First-principles data

[harmonic transition-state theory on RPBE//rev-vdW-DF2] dissociation of adsorbed C2H4 into adsorbed CH2CH and H on Ru(0001): log10 of the forward rate constant in s⁻¹ at 200 °C = 11.1, log10 of the forward rate constant in s⁻¹ at 300 °C = 11.5, log10 of the forward rate constant in s⁻¹ at 400 °C = 11.7, log10 of the site-normalized backward rate constant in s⁻¹ at unit coverages, 300 °C = 8.0, log10 of the fraction of gas-phase collisions with the surface that lead to reaction at 300 °C = -0.8